First-principles data

Formula; Space group; Case; Theory; Result
CrTa4ZrB6; P2/m; -; optB88-vdW; volume per atom 12.1 Å3/atom
HfSe; P63/mmc; with the lattice vectors of TiSe; r2SCAN; "electronic density of states near the Fermi level (within about 0.2 eV) 0.376 states/eV per atom; mean magnitude of the group velocity on the Fermi surface 4.501 10⁵ m/s"
Al2Se3S2; Cm; +1% uniaxial strain parallel to [010]; HSE06; volume per atom 24.4 Å3/atom
Be2HgSSe2; Cmc21; -; r2SCAN50; theoretical energy gap 5.43 eV